| compound | symmetry | system | method | remark | E_f [eV per atom] | measured |
|---|---|---|---|---|---|---|
| Y2ZrRh3 | P-3m1, #164 | - | MS-B86bl | doubtful: it includes the strain energy of another functional's geometry | -0.79 | - |
| Ac2SiBr2 | P-3m1, #164 | - | r2SCAN+D3(BJ)-ATM | - | -1.73 | - |
| K2Ni4TeSe3 | Amm2, #38 | - | DFT (PBEsol) | - | -0.49 | - |
| Y3PdZn3Si2 | P-62m, #189 | - | DFT (LDA) | doubtful: it includes the strain energy of another functional's geometry | -0.74 | - |
| Mn3Co | P4/mmm, #123 | - | DFT (PBEsol) | doubtful | 0.04 | - |
| Hf4TiW | Amm2, #38 | - | PET-MAD-S 1.6 (machine-learned potential) | - | 0.11 | - |
| V2SeS3N6Cl4 | P1, #1 | - | rev-vdW-DF2 | - | -0.35 | - |
| Ti2GeO6 | P42/mnm, #136 | - | DFT (PBEsol) | - | -2.63 | - |
| Hf3VSe6Te2 | Pm, #6 | sheet, 1 layer | rVV10 | - | -0.85 | - |
| Hf3Ru4Al | Pmmm, #47 | - | DFT (LDA) | doubtful: it includes the strain energy of another functional's geometry | -0.75 | - |
| Ru3Co2Al5 | P2/m, #10 | - | revTPSS | doubtful: it includes the strain energy of another functional's geometry | -0.62 | - |
| Rb2PoCl6 | I4/m, #87 | - | DFT (r2SCAN) | - | -1.56 | - |
| Cu2CrSe4 | P-42m, #111 | sheet, 1 layer | hybrid DFT (HSE06) | doubtful: it includes the strain energy of another functional's geometry | -0.15 | - |
| BaIrSbO6 | P312, #149 | - | hybrid DFT (HSE06) | - | -1.56 | - |
| C40 VSi2 | P6222, #180 | - | DFT (PBEsol) | - | -0.58 | formation enthalpy = -125.6 kJ/mol, or -0.4339 eV/atom (hexagonal) |
| Mo2AsP2 | Cm, #8 | - | DFT (LDA) | doubtful: it includes the strain energy of another functional's geometry | -0.48 | - |